Task: estimate the MACE-MPA-0 (machine-learned potential) result for Al2YLaO6 in R32 (under biaxial strain of -3% in the (10-10) plane) (remark: doubtful: the cells may differ in a second way, such as a distortion that only some of them made, so their differences needn't come from the stated change).
Answer: energy relative to the unstrained cell 25.34 meV/atom